First-principles data

| Formula | Symmetry | Method | Result |
|---|---|---|---|
| In2BiPO8 | Immm | DFT-r2SCAN | average bond length from P to its 6 closest atoms 1.761 Å |
| Ta3Nb3As3SbP2 | C2 | DFT-r2SCAN | average bond length from P to its 6 closest atoms 2.592 Å; average bond length from Sb to its 6 closest atoms 2.697 Å |
| Sr2Ca2Mg2AsP3 | Cm | DFT-HSE06 | average bond length from P to its 6 closest atoms 2.882 Å |